Compound	Space group	System	Method	Result
Ta2VN3	P-6	-	DFT-PBE	electronic density of states near the Fermi level (within about 0.2 eV) 0.198 states/eV per atom; unscreened plasma energy averaged over polarisation directions 2.716 eV; ab-plane unscreened plasma frequency 2.716 eV; free-carrier plasma energy in the c direction 2.718 eV; mean ρ_0 × λ over crystal directions 31.38 10⁻¹⁶ Ω m²; ab-plane ρ × λ 29.97 10⁻¹⁶ Ω m²
Nb2Se5	I4/mmm	at a pressure of 2 GPa	optB86b-vdW	electronic density of states near the Fermi level (within about 0.2 eV) 0.508 states/eV per atom
Ti3MoSi4	Pmmm	-2.25% biaxial strain in the (010) plane	DFT-PBE	electronic density of states near the Fermi level (within about 0.2 eV) 0.585 states/eV per atom
PdNi3Si4	Pm	+0.75% biaxial strain in the (001) plane	WC	electronic density of states near the Fermi level (within about 0.2 eV) 0.257 states/eV per atom
beta-NiAl	-	-	DFT-PBE	electronic density of states near the Fermi level (within about 0.2 eV) 0.428 states/eV per atom; Fermi velocity averaged over the Fermi surface 7.175 10⁵ m/s
fluorite-type PtSn2	-	(001) in-plane biaxial strain of -0.8%	DFT-PBEsol	electronic density of states near the Fermi level (within about 0.2 eV) 0.341 states/eV per atom; Fermi velocity averaged over the Fermi surface 8.893 10⁵ m/s; strain energy 1.054 meV per atom; mean biaxial stress (tension positive) -1.026 GPa
Sc2TaVAl2As2	Pm	at a pressure of 3 GPa	DFT-PBE	electronic density of states near the Fermi level (within about 0.2 eV) 0.341 states/eV per atom
RuIr	Pm-3m	-	revPBE	electronic density of states near the Fermi level (within about 0.2 eV) 1.711 states/eV per atom; Fermi velocity averaged over the Fermi surface 3.641 10⁵ m/s; spin polarization ratio near the Fermi energy 3.47 %; maximum site-projected spin moment 0.637 μB